## YbWO4 [No. 65]
HSE06 results
computed band gap: 0.00 eV

## ordered Cd0.5Hg0.5Se0.75Te0.25 [No. 6]
PET-MAD-S 1.6 (machine-learned potential) results
mean atomic volume: 30.8 Å³/atom

## HfZrTiTeO5 [No. 1]
r2SCAN+D3(BJ) results
me*: 2.65 m₀

## LaCu2P2 [P-3m1]
LDA (VWN)+SOC results
near-Fermi-level density of states (DOS, window half-width ≈ 0.2 eV): 0.596 states/eV per atom